[ωB97X-D3(BJ)] the gas-phase protolysis Rh(CH2CHCH2)3 + PH3 → Rh(CH2CHCH2)2(PH2) + CH3CHCH2: Rh-C distance (reacting bond in the first reactant) = 2.13 Å, Rh-C Mayer bond order (reacting bond in the first reactant) = 1.77, Hirshfeld charge on the Rh in the first reactant = 0.39 e, H-P distance (reacting bond in the second reactant) = 1.42 Å, H-P Mayer bond order (reacting bond in the second reactant) = 0.98